Calculated properties

We ran r²SCAN+rVV10 on RbKCrS3 in C2/c, monoclinic and found that its nearest-neighbour Cr–S distance is 2.20 angstrom, its nearest-neighbour K–S distance is 2.98 angstrom and its nearest-neighbour Rb–S distance is 3.33 angstrom.
We ran r²SCAN+rVV10 on La7IrI12 in R-3, rhombohedral and found that its nearest-neighbour La–Ir distance is 2.86 angstrom and its nearest-neighbour La–I distance is 3.23 angstrom.
We ran r2SCAN meta-GGA on Ba2PdAg in Fm-3m and found that its Ba 5p PDOS per atom integrated over occupied states is 6.0, its Ba 5p-band center vs. E_F (occupied states) is -14.25 eV, its Pd 4d PDOS per atom integrated over occupied states is 9.7, its Pd 4d-band center vs. E_F (occupied states) is -2.52 eV, its Ag 4d PDOS per atom integrated over occupied states is 9.9 and its Ag 4d-band center vs. E_F (occupied states) is -5.14 eV.
When NaLi2PdF8 in P2/m, monoclinic is calculated with r2SCAN meta-GGA, the valence-band hole effective mass at an angle of 2° to a is 3.7 mₑ and the m* of holes at 2° from the normal to (001) is 4.7 mₑ.